Simulation summary

[rev-vdW-DF2] S8 Sn1 Ti2 Zr1 (P3m1): formation energy per atom = -1.26 eV atom⁻¹
[rev-vdW-DF2] Hf4 Mo1 (C2/m) (remark: doubtful: it includes the strain energy of another functional's geometry): formation energy per atom = 0.03 eV atom⁻¹
[DFT-PBEsol] Co4 Fe1 S8 V1 (R3m): formation energy per atom = -0.61 eV atom⁻¹
[MS1] Al2 Ca2 F2 Ge1 O8 Si1 (C2): formation energy per atom = -3.05 eV atom⁻¹
[PET-OMAD-S (machine-learned potential)] Sb2 Si1 Te4 (R3m), R3m order with 10% unlike pairs (remark: doubtful: it includes the strain energy of another functional's geometry): formation energy per atom = -0.03 eV atom⁻¹
[DFT-r2SCAN] SbAlF6 (R-3): formation energy per atom = -3.11 eV atom⁻¹
[LAK] MgIn2GeN4 (Pmm2) (remark: doubtful: it includes the strain energy of another functional's geometry): formation energy per atom = -0.15 eV atom⁻¹
[HSE06+D3(BJ)] As1 Sb1 (C2/m) (remark: doubtful: it includes the strain energy of another functional's geometry): formation energy per atom = 0.03 eV atom⁻¹
[WC] P3 Sb1 Si2 Zn2 (C2) (remark: doubtful: it includes the strain energy of another functional's geometry): formation energy per atom = -0.19 eV atom⁻¹
[vdW-DF2] Ir1 Pt1 (Pm-3m): formation energy per atom = 0.31 eV atom⁻¹
[PET-OMat-S (machine-learned potential)] Cu2 Se2 Si1 Te1 (Imm2): formation energy per atom = -0.22 eV atom⁻¹
[DFT-PBEsol] C2 Ge3 Pb1 (P3m1): formation energy per atom = 0.81 eV atom⁻¹
[DFT-r2SCAN] S5 Se3 Sn2 Zr2 (P3m1) (remark: doubtful: it includes the strain energy of another functional's geometry): formation energy per atom = -1.09 eV atom⁻¹
[DFT-PBEsol] Ga1 Ni2 S4 (Fd-3m): formation energy per atom = -0.47 eV atom⁻¹
[DFT-r2SCAN] Bi2 La1 Mg1 Ni2 (P-3m1): formation energy per atom = -0.43 eV atom⁻¹
[WC] Bi2 C2 Ga1 In1 O2 (P3m1) (remark: doubtful: it includes the strain energy of another functional's geometry): formation energy per atom = 0.08 eV atom⁻¹